* (0001) surface of β-Si3N4 with NH2 and NH coverages of 6.0 and 6.0 nm⁻², N atom (in C4H12NSi; bonded to 2 C and Si; accepting an H bond from N) of the adsorbed product of the step N-H* + SiMe2(NMe2)2 → N-SiMe2(NMe2)* + HNMe2, adsorbed at an areal density of 0.67/nm²: PBEsol ΔSCF on r2SCAN+rVV10 geometries (remark: not checked against measurements; the product may have lower forms) N 1s BE shift referenced to N attached to 2 C and one Si in BDMADMS vapor -1.00 eV
* amorphous SiO2 with 4.1 OH per nm², N atom (in C6H16HfN2; bonded to 2 C and Hf; one of 2 alike) of the adsorbed product of the step O-H* + O-Hf(NEtMe)3* → (O)2Hf(NEtMe)2* + HNEtMe (earlier: Hf(NEtMe)4 binds at O-H and loses NEtMe as HNEtMe), coverage 0.69 per nm²: PBEsol ΔSCF on r2SCAN+rVV10 geometries (remark: not checked against measurements; one small patch, and a learned potential made the glass; the surface is metastable, as it has a lower form; the product may have lower forms) XPS chemical shift of N 1s referenced to N bonded to 2 C and one Hf in TEMAHf vapor 0.45 eV
* 2H-AlN, (Ti_Al–H_i) defect complex, charge 0, atom: N with 3 Al at 1.87 to 1.92 Å and 1 Ti at 1.94 Å, 1.9 Å from the defect: PBEsol ΔSCF on r2SCAN geometries (remark: such values missed their lab check) N 1s binding energy shift with respect to the pristine bulk -0.08 eV
* hydroxylated m-HfO2(-111) slab with 2.3 singly coordinated and 2.3 bridge-bonded OH groups per nm² of surface, N atom (in C12H30HfN3; bonded to 2 C and Hf) of the adsorbed product of the step O-H* + Hf(NEt2)4 → O-Hf(NEt2)3* + HNEt2, adsorbed at an areal density of 0.76/nm²: PBEsol ΔSCF on r2SCAN+rVV10 geometries (remark: not checked against measurements; the product may have lower forms) core-level N 1s binding-energy shift (relative to N bonded to 2 C and Hf in gaseous Hf(NEt2)4) -0.08 eV